Calculated properties

| Formula | Symmetry | Case | Functional | Remark | Result |
|---|---|---|---|---|---|
| LaNiAsO | P4/nmm | at 4 GPa | DFT (PBEsol) | - | atomic volume 16.2 Å3/atom |
| MoVS2Se2 | P3m1 | - | optB88-vdW | - | N(E) within ~0.4 eV of E_F 0.305 states/eV per atom; spin polarization near the Fermi level -22.28 %; highest spin moment of any atom 0.864 Bohr magnetons |
| MgZn7O8 | Pm | - | hybrid DFT (HSE06) | - | calculated direct gap E_g,dir 2.655 eV |
| marcasite-type FeSe2 | Pnnm | - | DFT (PBE) | - | lowest optical phonon frequency at Γ (imaginary shown as negative) 143.5 cm-1 |
| Pt2NCl | P-4m2 | - | DFT (LDA) | - | elastic tensor component C44 2.24 GPa; ν_H 0.451; longitudinal sound velocity v_l (polycrystalline) 3.870 km s⁻¹; S-wave velocity of the polycrystalline material 1.160 km s⁻¹; Debye characteristic temperature from elastic data 160.8 K |
| GST | Cm | -2.4% uniaxial strain along [010] | DFT (PBEsol) | - | total energy per atom referenced to zero strain 7.905 meV atom⁻¹; applied uniaxial stress (σ > 0 for tension) -3.599 GPa |
| WReS4 | - | ultrathin sheet, +2% biaxial strain in its plane | MS2 | - | N(E) within ~0.2 eV of E_F 0.521 states/eV per atom |
| ceria (CeO2) | Fm-3m | -2% biaxial strain in the (111) plane | DFT (LDA) | doubtful | hole conductivity effective mass (directional harmonic mean) 1.320 m0 |